{"compound": "C34H16", "space_group": "P2_1/c", "system": "-2.25% biaxial strain in the (001) plane", "method": "SCAN+rVV10", "reciprocal of the direction-averaged inverse hole effective mass [m0]": 2.764}